Calculated properties

Calculations on a Si atom (bonded to 3 Cl and Si, and to O of the surface) of intact adsorbed Si2Cl6 on β-Si3N4(0001) with 6.0 OH and 6.0 NH per nm² (coverage 0.67 per nm²) with r2SCAN ΔSCF on r2SCAN+rVV10 geometries (remark: not checked against measurements; the surface is metastable, as it has a lower form; partly dissociated, with a bond stretched by over 18%; a bond of the surface opens) yield a Si 2p3/2 CLS vs. the Si site with 3 Cl and one Si as bonded neighbors in gas-phase Si2Cl6 of -0.99 eV, an initial-state contribution to the Si 2p3/2 core-level shift relative to Si bonded to 3 Cl and Si in gas-phase Si2Cl6 of -0.04 eV and a final-state contribution to the Si 2p3/2 core-level shift relative to Si bonded to 3 Cl and Si in gas-phase Si2Cl6 of -0.95 eV.
With HSE06 ΔSCF on r2SCAN+rVV10 geometries, we obtain for a Si atom (bonded to 3 H and N, and to O of the surface) of intact adsorbed trisilylamine on OH-terminated anatase TiO2(001) (4.7 terminal OH nm⁻²) (adsorption density 0.78 nm⁻²) (remark: not checked against measurements; the real surface's full reconstruction is left out) a Si 2p3/2 XPS chemical shift vs. the Si atom bonded to 3 H and N in the free SiH3(NSi2H6) molecule of -0.42 eV.